Calculated properties

According to r²SCAN, half-Heusler SnCuMg (remark: not checked against measurements) has a percentage Mg s character of the projected density of states at the Fermi level of 2 %, a Mg p contribution to the projected density of states at the Fermi level of 4 %, a percentage Cu s character of the projected density of states at the Fermi level of 3 %, a Cu p contribution to the projected density of states at the Fermi level of 10 %, a Cu d contribution to the projected density of states at the Fermi level of 9 % and a percentage Sn s character of the projected density of states at the Fermi level of 3 %.

According to transition-state theory on optB88-vdW//r2SCAN+rVV10 (no better than guessing on published processes), the initial uptake of tricarbonyl(trimethylenemethane)ruthenium with no inhibitor on a-MoO<sub>3</sub> (4.1 OH/nm², model of Mo native oxide) vs. a-SiO<sub>2</sub> (4.1 OH/nm²) (p<sub>precursor</sub> = 10 Pa) (remark: r2SCAN+rVV10 missed its lab check on sticking probabilities; first steps on ideal surfaces, not a film's selectivity; one patch of a glass that a learned potential made; the limits are for a further step that takes 1 s or no time; the reference surface relaxed to a lower form; the slab has a lower form; this approach missed its lab check on selectivity; uptake on oxidised Mo may be too low) has a log₁₀ of uptake rate on oxidized Mo over SiO<sub>2</sub> (lower limit, 250 °C) of -0.4, a log₁₀ of uptake rate on oxidized Mo over SiO<sub>2</sub> (lower limit, 350 °C) of -2.1, an upper limit of the base-10 logarithm of the uptake rate on oxidised molybdenum relative to SiO<sub>2</sub> at 250 °C of 1.8 and an upper limit of the base-10 logarithm of the uptake rate on oxidised molybdenum relative to SiO<sub>2</sub> at 350 °C of 4.2.

At the rev-vdW-DF2 with HSE06 band edges level, a Mg<sub>i</sub> center in tetragonal barium titanium oxide (P4mm, tetragonal) (Δμ<sub>i</sub> = 0 for all elements, relative to the elemental phases) (remark: the perfect host is probably unstable at 0 K; a lower state may be missing; not checked against measurements) shows a defect formation energy at mid-gap of -0.47 eV and an equilibrium charge state for a mid-gap Fermi level of 2 e.

According to r2SCAN+rVV10, SiMe2Cl2 adsorbed on Ru(0001), with a quarter layer of O in hcp hollows (2×2) (molecular adsorption, coverage 0.99 nm⁻²) (remark: at best metastable, as a reacted form is lower in r2SCAN+rVV10) has a net atoms-in-molecules (Bader) charge on the adsorbate of 0.06 e and a Φ(with adsorbate) − Φ(without adsorbate) of -0.57 eV.

According to LDA, wurtzite GaN with Yb on 8.33% of the cation sites (stress-free, one quasi-random Ga44Yb4N48 cell) (remark: not checked against measurements) has a k_t² of 3.4 %.

At the B2GP-PLYP-D3(BJ)//ωB97X-D3(BJ) level, the gas-phase ion-pair formation e⁻ + GaMe2F → GaMe2⁺ + F⁻ + e⁻ (remark: not checked against measurements) shows a thermochemical threshold at 0 K of 8.35 eV.

According to DD-PBE0 on HSE06 geometries, a vacancy of Ge next to a vacancy of Si in zinc-blende SiGe (F-43m) (an ordered alloy, charge -2, spin 1, about Cs symmetry, nucleus: Ge with 3 Si at 2.41 to 2.44 Å, 3.41 Å from the atom with the most spin) (remark: the isotropic part lacks core polarization) has an isotropic hyperfine coupling A<sub>iso</sub> of the ⁷³Ge nucleus of -96.2 MHz and an anisotropic ⁷³Ge hyperfine coupling constant b (A∥ = a + 2b) of -4.33 MHz.

According to HISS, the Cl_O defect in a-In-Ga-Zn-O with a cation ratio of In:Ga:Zn = 1:4:1 (in place of an O atom that had two Ga neighbors at 1.83 and 1.87 Å and one In neighbor at 2.25 Å) (remark: a learned potential made the glass; not checked against measurements; one site in one model) has a (1+/1-) transition level below the conduction band of -0.21 eV.